r2SCAN+rVV10 run on hydroxylated α-Al2O3(0001) with 15.3 bridge-bonded OH per nm², in which 5.1 OH per nm² have been substituted by Cl, surface unit cell of 1.37 nm² (remark: a rebuilt layer, which a real surface needn't reach; from a provisional projection) finished: average ICOHP of the Cl-Al bonds for added Cl coordinated to 1 Al = -6.81 eV, average Cl–Al ICOBI of added Cl atoms coordinated to 1 Al = 0.80